{"compound": "Pb2MgSSe2", "space_group": "Immm", "system": "+1% biaxial strain in the (010) plane", "method": "PBEsol", "ΔE vs. the undeformed cell [meV per atom]": 2.292, "average in-plane normal stress (+ tensile, − compressive) [GPa]": 1.474}
{"compound": "W2MoCrC4", "space_group": "Pmm2", "system": "-1.5% biaxial strain in the (001) plane", "method": "MACE-MPA-0 (machine-learned potential)", "ΔE vs. the undeformed cell [meV per atom]": 10.89, "average in-plane normal stress (+ tensile, − compressive) [GPa]": -11.88}
{"compound": "Ti3Co3Ge2Si", "space_group": "P-6", "system": "+2% biaxial strain in the (0001) plane, other dimensions held", "method": "PET-MAD-S 1.6 (machine-learned potential)", "ΔE vs. the undeformed cell [meV per atom]": 11.53, "average in-plane normal stress (+ tensile, − compressive) [GPa]": 6.710}
{"compound": "AlN", "system": "-0.8% biaxial strain in the (10-10) plane", "method": "PET-MAD-S 1.6 (machine-learned potential)", "ΔE vs. the undeformed cell [meV per atom]": 1.670, "average in-plane normal stress (+ tensile, − compressive) [GPa]": -3.261}
{"compound": "In2SeS", "system": "2D sheet, +1.5% biaxial strain in its plane", "method": "PET-OMat-S+D3(BJ) (machine-learned potential)", "ΔE vs. the undeformed cell [meV per atom]": 3.298, "avg. in-plane σ2D (tension > 0) [N/m]": 1.002}
{"compound": "BiCl3", "space_group": "Pm-3m, #221", "system": "-1% biaxial strain in the (001) plane", "method": "PBEsol", "ΔE vs. the undeformed cell [meV per atom]": 2.534, "average in-plane normal stress (+ tensile, − compressive) [GPa]": -1.066}
{"compound": "Mo4S3Se3Te2", "space_group": "Pm, #6", "system": "-3% biaxial strain in the (001) plane, other dimensions held", "method": "PBE+D3(BJ)", "ΔE vs. the undeformed cell [meV per atom]": 27.40, "average in-plane normal stress (+ tensile, − compressive) [GPa]": -7.683}
{"compound": "GeSiO4", "space_group": "P2_1/c, #14", "system": "+0.5% uniaxial strain along [100]", "method": "PET-OMAD-S (machine-learned potential)", "ΔE vs. the undeformed cell [meV per atom]": 0.212, "uniaxial stress σ (positive in tension) [GPa]": 1.589}